First-principles data

| crystal | symmetry | case | theory | result |
|---|---|---|---|---|
| CoSc$_3$ | Cmcm, #63 | no spin | DFT (r2SCAN) | ρ 3.97 g/cm³; cohesive energy E$_c$ 4.31 eV/atom; total density of states (TDOS) at E$_F$ 1.421 per eV per atom |
| Zn$_3$Pt$_2$Gd | P6/mmm, #191 | (21-31)-oriented surface | DFT (r2SCAN) | E$_{surf}$ 1.43 J/m2 |
| In3Se4 | C2/m | - | DFT (r2SCAN) | magnetic moment per atom 0.00 Bohr magnetons per atom |
| Ga$_2$BaB$_2$O$_7$ | Cmcm, #63 | - | DFT (r2SCAN) | ionisation energy of a hydrogen-like donor 133.0 meV; donor Bohr radius 7.1 Å; static relative permittivity ε$_r$ screening a point charge 8.1 |